DFT results

| compound | case | functional | remark | result |
|---|---|---|---|---|
| carbon-depositing step CCHCCHCHCC* → CCHCHCCHC* + C* on the (0001) face of ruthenium | - | rev-vdW-DF2 | not checked against measurements | reaction energy at infinite separation of the adsorbed species -0.71 eV |
| (110) surface of molybdenum carrying 0.9 I per nm² on the terrace | etch step *MoI + *I → MoI2(g) (the Mo is an adatom, and takes I from the terrace), 1.12 nm² supercell | rev-vdW-DF2//r2SCAN+rVV10 | not checked against measurements | ΔE_rxn before desorption of the products 0.10 eV |
| SiI3OCH3* → SiI2OCH3* + I* on the Si-terminated TaSi2(10-12) surface | - | optB88-vdW//rev-vdW-DF2 | not checked against measurements; the surface itself rearranges | reaction energy at infinite separation of the adsorbed species -1.68 eV |
| elementary step CH3OH* → CH3* + OH* on Ir(111) at an F precoverage of 13.6 nm⁻² | supercell area of 1.03 nm² | rev-vdW-DF2 | not checked against measurements | reaction energy at infinite separation of the adsorbed species 0.55 eV |
| bare TiN(100) | reaction [C4H9S]* + Ru(chd)(CO)3 → [C4H9S]Ru(chd)(CO)2* + CO (Ru(chd)(CO)3 = tricarbonyl(1,3-cyclohexadiene)ruthenium) at a full inhibitor layer of butanethiol (bound by BuSH → C4H9S* + ½ H2; 5.6 per nm²), less one molecule per cell,, 1.78 nm² cell | optB88-vdW//r2SCAN+rVV10 | not checked against measurements; other bonds change too; the reference layer relaxed to a lower form | energy of the adsorbed products relative to the separated reactants 0.98 eV; overall reaction energy, separated reactants to separated products 1.01 eV |
| surface dissociation step SiHCl3* + * → SiHCl2* + Cl* on Ni/Si-terminated NiSi(111) | - | optB88-vdW//rev-vdW-DF2 | not checked against measurements | reaction energy at infinite separation of the adsorbed species -1.38 eV |
| H-covered Si(001)-2×1, with one Ge atom just under the site | reaction H(g) + H* → H2(g) (abstraction by a radical) at a surface Si atom, 2.36 nm² cell | ωB97M-V//r2SCAN+rVV10 with a CCSD(T) cluster correction | not checked against measurements | reaction energy ΔE, separated reactants → separated products -1.04 eV; reaction energy from separated reactants to adsorbed products, before desorption -1.07 eV; E_des of the gaseous product 0.03 eV |
| the reaction MoOBr4* → MoOBr3* + Br* on Mo/N-terminated β-Mo2N(001) | - | RPBE//rev-vdW-DF2 | this method puts whole depositions too far uphill | reaction energy at infinite separation of the adsorbed species -0.87 eV |
| the reaction Al(CH3)3Cl* → Al(CH3)2Cl* + CH3* on Al/Rh-terminated RhAl(110) | - | optB88-vdW//rev-vdW-DF2 | this method puts whole depositions too far uphill; a pose with a barely broken bond is lower | reaction energy at infinite separation of the adsorbed species -0.65 eV |
| cyclo[CH2CH2CHCHCH]* → CpH* + H* on Rh(211) | - | optB88-vdW//rev-vdW-DF2 | not checked against measurements | reaction energy at infinite separation of the adsorbed species -0.39 eV |
| amorphous HfO2 with 6.7 OH per nm² | reaction O-H* + Hf(MeCp)2Me2 → O-Hf(MeCp)Me2* + MeCpH (Hf(MeCp)2Me2 = dimethylbis(methylcyclopentadienyl)hafnium) at a full inhibitor layer of butanethiol (bound by BuSH + OH* → C4H9S* + H2O; 3.3 per nm²), 1.19 nm² cell | optB88-vdW//r2SCAN+rVV10 | not checked against measurements; a surface atom is drawn up, over an unknown barrier; one patch of a glass that a learned potential made | energy of the adsorbed products relative to the separated reactants 1.32 eV |
| reaction Al(iPr-amd)I* → Al(iPr-amd)* + I* on Al/Co-terminated CoAl(110) | iPr-amd: N,N'-diisopropylacetamidinate | RPBE//rev-vdW-DF2 | this method puts whole depositions too far uphill; a bond is so stretched that an adsorbate may be little more than its pieces | reaction energy at infinite separation of the adsorbed species -0.02 eV |